[r²SCAN] B2 InY [#221], neutral interstitial C atom (Cᵢ), 32-site supercell: largest shift of a host atom = 0.347 Å
[r²SCAN+D3(BJ)] Hf₂S₄Se₂Zr [#156], neutral interstitial S (Sᵢ), 36-site supercell: largest shift of a host atom = 1.054 Å
[r²SCAN] CSi₄ [#44], neutral interstitial Cu atom (Cuᵢ), 30-site supercell: largest shift of a host atom = 0.979 Å
[r²SCAN] Cd₆HgTe₇ [#1], neutral interstitial H atom (Hᵢ), 28-site supercell: largest shift of a host atom = 0.570 Å
[r²SCAN] BaO₈P₂Sc [#164], neutral interstitial Li atom (Liᵢ), 36-site supercell: largest shift of a host atom = 0.442 Å
[HSE] Cd₂Mg₂S₇Zn₃ [#1], neutral interstitial Mg (Mgᵢ), 28-site supercell: largest shift of a host atom = 1.876 Å
[r²SCAN] Hf4TiCN4 [I4/m], neutral N interstitial, 30-atom cell: largest shift of a host atom = 0.588 Å
[r²SCAN] IK₅O₂Pd [#123], neutral O monovacancy (V_{O}), 36-site supercell: largest shift of a host atom = 0.130 Å